Compound	Symmetry	System	Theory	Result
InGa4P4As	No. 44	Ge incorporated on the Ga sublattice (site 3 of 4), 1/12 substitution	HSE06 hybrid DFT	substitutional energy 1.96 eV
yttrium gold silicide (Y2AuSi2)	No. 127	(1 0 0) face, 13.6 Å thick film	BLYP	D(E) averaged from about 0.2 eV below to about 0.2 eV above EF 0.531 states/eV per atom